First-principles data

Formula & Case & Functional & Remark & Result \\
\hline
amorphous HfO$_{2}$ surface with an OH density of 6.7 nm⁻² & reaction O-H* + BuCCH → O-(BuCCH·H)* (BuCCH = 1-hexyne), 1.19 nm² cell, gas at 10 Pa & transition-state theory on optB88-vdW//r2SCAN+rVV10 & r2SCAN+rVV10 missed its lab check on sticking probabilities; a lower path may exist; one patch of a glass that a learned potential made & log10 of the net rate per site in s⁻¹, ignoring competing reactions (150 °C) -9.5; log10 of the net rate per site in s⁻¹, ignoring competing reactions (250 °C) -8.1; log10 of the net rate per site in s⁻¹, ignoring competing reactions (350 °C) -7.1; log10 of the net rate per site in s⁻¹, ignoring competing reactions (450 °C) -6.4 \\
methylated amorphous SiO$_{2}$ with 2.8 Si-CH$_{3}$/nm² and 1.4 OH/nm² (model of SiOCH) & reaction Ru(tmm)(CO)3 → Ru(tmm)(CO)2* + CO (Ru(tmm)(CO)3 = tricarbonyl(trimethylenemethane)ruthenium) at a full inhibitor layer of bis(dimethylamino)dimethylsilane (bound by SiMe2(NMe2)2 + H* → SiC4H12N* + C2H7N; 0.7 per nm²), 1.45 nm² cell, gas at 10 Pa & transition-state theory on HSE06-D3(BJ)//r2SCAN+rVV10 & not checked against measurements; from a constrained structure, not a true saddle; one patch of a glass that a learned potential made; the constraint may raise the top; the slab may have a lower form; with estimated vibrations & log10 of the net rate per site in s⁻¹, ignoring competing reactions (150 °C) -27.5; log10 of the net rate per site in s⁻¹, ignoring competing reactions (250 °C) -22.3; log10 of the net rate per site in s⁻¹, ignoring competing reactions (350 °C) -18.8 \\
bare copper(111) & reaction [C4H10O3P]* + Ru(tmm)(CO)3 → [C4H10O3P]Ru(tmm)(CO)2* + CO (Ru(tmm)(CO)3 = tricarbonyl(trimethylenemethane)ruthenium) at a full inhibitor layer of butylphosphonic acid (bound by BuPO3H2 → PC4H10O3* + ½ H2; 5.4 per nm²), 1.48 nm² cell, gas at 10 Pa & transition-state theory on rev-vdW-DF2//r2SCAN+rVV10 & not checked against measurements; from a constrained structure, not a true saddle; the final products' energy is unknown; with estimated vibrations & log10 of the net rate per site in s⁻¹, ignoring competing reactions (150 °C) -64.7; log10 of the net rate per site in s⁻¹, ignoring competing reactions (250 °C) -52.5; log10 of the net rate per site in s⁻¹, ignoring competing reactions (350 °C) -44.1 \\
bare Ru(0001) & reaction Ru(EtCp)2 → C14H17Ru* + H* (by C-H scission; Ru(EtCp)2 = bis(ethylcyclopentadienyl)ruthenium) at a full inhibitor layer of C6H6 (bound by C6H6 → C6H6*; 2.5 per nm²), less one molecule per cell,, 1.57 nm² cell, gas at 10 Pa & transition-state theory on optB88-vdW//r2SCAN+rVV10 & not checked against measurements; assumes that the H is carried off; the inhibitors move aside, over an unknown barrier; with estimated vibrations & log10 of the net rate per site in s⁻¹, ignoring competing reactions (150 °C) 1.1; log10 of the net rate per site in s⁻¹, ignoring competing reactions (250 °C) 0.6; log10 of the net rate per site in s⁻¹, ignoring competing reactions (350 °C) 0.3 \\
non-crystalline Si$_{3}$N$_{4}$ with 4.3 surface NH$_{2}$ and 4.3 surface NH per square nanometer & reaction [C5H7O2]* + Ru(tmm)(CO)3 → [C5H7O2]Ru(tmm)(CO)2* + CO (Ru(tmm)(CO)3 = tricarbonyl(trimethylenemethane)ruthenium) at a full inhibitor layer of acetylacetone (enol) (bound by Hacac + NH2* → C5H7O2* + NH3; 3.4 per nm²), less one molecule per cell,, 1.16 nm² cell, gas at 10 Pa & transition-state theory on r2SCAN+rVV10 & not checked against measurements; an unconfirmed saddle; its edge-sharing tetrahedra may be unusually reactive; one patch of a glass that a learned potential made; the slab has a lower form; with estimated vibrations & log10 of the net rate per site in s⁻¹, ignoring competing reactions (150 °C) -15.1; log10 of the net rate per site in s⁻¹, ignoring competing reactions (250 °C) -12.3; log10 of the net rate per site in s⁻¹, ignoring competing reactions (350 °C) -10.3 \\
bare tungsten(110) & reaction [C4H7O]* + Mo(NtBu)2(NMe2)2 → NMe2* + [C4H7O]Mo(NtBu)2(NMe2)* (Mo(NtBu)2(NMe2)2 = bis(tert-butylimido)bis(dimethylamido)molybdenum) at a full inhibitor layer of butanal (bound by butanal → C4H7O* + ½ H2; 4.0 per nm²), less one molecule per cell,, 1.48 nm² cell, gas at 10 Pa & transition-state theory on optB88-vdW//r2SCAN+rVV10 & not checked against measurements; an unconfirmed saddle; its electronic state is in doubt; the product can fall back, so it assumes a further step that takes 1 s; with estimated vibrations & log10 of the net rate per site in s⁻¹, ignoring competing reactions (150 °C) -17.1; log10 of the net rate per site in s⁻¹, ignoring competing reactions (250 °C) -15.3; log10 of the net rate per site in s⁻¹, ignoring competing reactions (350 °C) -15.6 \\
bare molybdenum(110) & reaction Mo(CO)6 → Mo(CO)5* + CO* at a full inhibitor layer of hexafluoroacetylacetone (enol) (bound by Hhfac → C5HO2F6* + ½ H2; 2.6 per nm²), 1.54 nm² cell, gas at 10 Pa & transition-state theory on r2SCAN+rVV10 & not checked against measurements; from a constrained structure, not a true saddle; the inhibitors move aside, over an unknown barrier; the top may be a constrained point on the way into the layer; with estimated vibrations & log10 of the net rate per site in s⁻¹, ignoring competing reactions (150 °C) -36.2; log10 of the net rate per site in s⁻¹, ignoring competing reactions (250 °C) -29.7; log10 of the net rate per site in s⁻¹, ignoring competing reactions (350 °C) -25.2 \\
bare TiN(100) & reaction Ru(EtCp)2 → C14H17Ru* + H* (by C-H scission, on the surface's metal atoms; Ru(EtCp)2 = bis(ethylcyclopentadienyl)ruthenium) at a full inhibitor layer of bis(dimethylamino)dimethylsilane (bound by SiMe2(NMe2)2 → SiC4H12N* + C2H6N*; 1.1 per nm²), less one molecule per cell,, 1.78 nm² cell, gas at 10 Pa & transition-state theory on r2SCAN+rVV10 & not checked against measurements; assumes that the H is carried off; from a constrained structure, not a true saddle; with estimated vibrations & log10 of the net rate per site in s⁻¹, ignoring competing reactions (150 °C) -2.0; log10 of the net rate per site in s⁻¹, ignoring competing reactions (250 °C) -1.8; log10 of the net rate per site in s⁻¹, ignoring competing reactions (350 °C) -1.7 \\